Simulation summary

HSE06 on r2SCAN geometries run on amorphous InGaZnO4 (cooled at 3 K/ps), O atom (of a hydroxyl; neighbours Ga at 1.84 Å (which has 4 O), In at 2.12 Å (5 O); H at 1.004 Å; 1.0 Å from the defect) at interstitial H (charge +1; as a hydroxyl; nearest metals Ga at 2.4 Å, In at 2.6 Å, Zn at 2.7 Å, Zn at 2.7 Å and Ga at 2.9 Å) (remark: such values missed their lab check; a learned potential made the glass; the sign means little, as η is near 1) finished: quadrupole coupling C_Q of ¹⁷O = 5.69 MHz, field-gradient asymmetry η = 0.76